Simulation summary

According to DFT-PBEsol, Ba2TiNbO6 in P4/mmm has an elastic modulus C33 of 333.3 GPa and an elastic modulus C44 of 102.9 GPa.
As measured, SiO2 (phase not stated) has a band gap of 9.0 eV (indirect). At the PBEsol+D3(BJ) level, hexagonal silicon dioxide (SiO2) in P6222, No. 180 shows a calculated Eg of 5.79 eV.
In the lab, Li2HfO3 (monoclinic, C2/c) shows a formation enthalpy of -1774 kJ/mol (298 K). At the DFT-PBEsol level, Li2HfO3 in C2/m shows a ΔEf of -2.88 eV/atom.
According to DFT-PBE, Fe2CoPt2 in I4mm has a calculated Eg of 0.00 eV.
According to DFT-PBEsol, AgSbS2 in Pmmm (+2.4% biaxial strain in the (001) plane) has a D(E) averaged from about 0.2 eV below to about 0.2 eV above EF of 0.550 states/eV per atom, an average Fermi velocity of 5.128 10⁵ m/s, an E_strained − E_unstrained of 4.771 meV per atom and a ⟨σ∥⟩ (tension positive) of 1.336 GPa.
At the DFT-PBEsol level, Sc2GaAlO6 in P-6m2 (-1.2% biaxial strain in the (11-20) plane) shows a unit-cell edge length a of 3.237 angstrom, a lattice parameter c of 11.48 angstrom, a density ρ of 4.452 g/cm³, a nearest-neighbor distance averaged over all atoms of 1.924 angstrom, a shortest O–X distance (X in the first shell) of 1.838 angstrom and a longest O–neighbour distance in the first coordination sphere of 2.129 angstrom.
According to PBE+D3(BJ), trigonal Ga4Te3S in P3m1, No. 156 (remark: without LO-TO splitting) has a highest phonon wavenumber at q = 0 (without LO–TO splitting) of 290 cm^-1.
According to DFT-PBE, orthorhombic NbTaV2O8 in C222, No. 21 (biaxial ε∥ = -4.5%, (001) plane) has a D(E) averaged from about 0.4 eV below to about 0.4 eV above EF of 0.490 states/eV per atom, a spin polarisation in the vicinity of the Fermi level of 88.28 %, a max. atomic spin moment ms of 1.705 μ_B, an E_strained − E_unstrained of 29.79 meV per atom and a ⟨σ∥⟩ (tension positive) of -8.165 GPa.
According to DFT-r2SCAN, Zn4ZrSb2As2 in P4/mmm (+3% biaxial strain in the (001) plane) (remark: doubtful) has an E_strained − E_unstrained of 12.39 meV per atom.
At the DFT-PBE level, rhombohedral HfSi5N8 in R-3m, No. 166 shows a hole effective mass (harmonic mean over directions) of 0.616 m_e, a polycrystalline shear modulus in the Voigt-Reuss-Hill approximation of 184.6 GPa, an E_Hill of 444.1 GPa, an elastic modulus C11 of 536.9 GPa and an elastic modulus C12 of 134.5 GPa.
At the PBE+D3(BJ) level, monoclinic ReWSe4 in Cm, No. 8 (biaxial ε∥ = +1.6%, (100) plane) shows a V/N of 20.1 Å³ per atom.
At the AM05 level, tetragonal ScFeLa2O6 in P4/mmm, No. 123 shows a magnetic moment per atom of 0.23 μ_B/atom.
At the DFT-PBEsol level, rhombohedral Al3In2P4As in R3m, No. 160 shows a unit-cell edge length a of 4.012 angstrom, a lattice parameter c of 49.13 angstrom, a density ρ of 3.704 g/cm³ and a nearest-neighbor distance averaged over all atoms of 2.404 angstrom.
At the RPBE level, tetragonal GeSb2Se4 in I-4m2, No. 119 (P = 1 GPa) shows a V/N of 26.9 Å³ per atom.
At the PW91 level, LaI3 in P63/m shows a V/N of 39.6 Å³ per atom.
According to SevenNet-0+D3(BJ) (machine-learned potential), rhombohedral Zr3Hf2O10 in R-3m, No. 166 has a lowest q = 0 optical phonon frequency ν_opt (minus sign if imaginary) of 72.97 cm^-1.